Calculated properties

[r2SCAN on HSE06 geometries] quartz (silica) in P3221, (C_Si–v_O) defect complex, charge +1, spin 1/2, about C1 symmetry, nucleus: O with 2 Si at 1.61 to 1.62 Å, 1.62 Å from the atom with the most spin (remark: this charge is never the stable one): quadrupole coupling eQVzz/h of ¹⁷O = -4.94 MHz, net spin on the atom (in its Voronoi cell) = 0.077 electrons